First-principles data

Compound	Space group	Case	Functional	Remark	Surface energy σ [J m⁻²]
AcZnAsO	P4/nmm	(1 0 1) surface plane, 3.8 Å film	r2SCAN meta-GGA	-	0.73
V6Ga2C	I4/mmm	(101) surface, 17.6 Å film	SevenNet-l3i5 (machine-learned potential)	-	1.97
BaV2CoO8	P-3	(10-10) surface, 4.5 Å film	SevenNet-0 (machine-learned potential)	-	0.34
CaAgGe2	Pnma	(010) surface, 10.8 Å film	r2SCAN+SOC	doubtful: it includes the strain energy of another functional's geometry	0.93
ZrCoGe	Pnma	(001) surface, 10.7 Å film	HSE06 hybrid DFT	doubtful: it includes the strain energy of another functional's geometry	2.65
Y2ZrCo2	Immm	(100) surface, 7.5 Å film	PET-OMat-S (machine-learned potential)	-	1.24
Cd2Zn2S3Te	R3m	(11-20) surface plane, 10.1 Å film	r2SCAN meta-GGA	-	0.19
Cs2AgCl7	I4/mmm	(0 1 0) surface plane, 15.1 Å film	r2SCAN meta-GGA	-	0.12
TiVO4	Pmma	(1 1 0) surface plane, 6.6 Å film	DFT (PBEsol)	-	1.10
ZrPo	P6_3/mmc	(10-10) surface plane, 13.0 Å film	PET-MAD-S 1.6 (machine-learned potential)	-	0.31
CsMgBr3	P63/mmc	(10-10) surface, 19.6 Å film	LAK	doubtful: it includes the strain energy of another functional's geometry	0.14
SrMg2P2O8	P-3	(10-11) surface plane, 11.8 Å film	r2SCAN+rVV10	-	0.62